First-principles data

We ran GFN1-xTB (tight binding) on hexagonal Nb3Se4 (space group #176) and found that its density of states within about 0.4 eV of the Fermi level is 0.987 states/eV per atom, its shear modulus (Hill average) is 29.47 GPa, its Young's modulus (Hill average) is 71.87 GPa, its elastic constant C11 is 68.11 GPa, its elastic constant C12 is 20.70 GPa and its elastic constant C13 is 31.21 GPa. We ran LDA on hexagonal ReTe2 (space group #187) (with the lattice vectors of WTe2) and found that its density of states within about 0.4 eV of the Fermi level is 0.986 states/eV per atom and its spin polarisation near the Fermi level is 6.00 %. We ran vdW-DF-C09 on CuInSe2 (space group Cmmm) (P2/m order with 67% unlike pairs) and found that its density of states within about 0.4 eV of the Fermi level is 0.379 states/eV per atom. When monoclinic ordered Al0.5Ga0.5B2 (space group #12) is calculated with HSE06, the density of states within about 0.4 eV of the Fermi level is 0.115 states/eV per atom.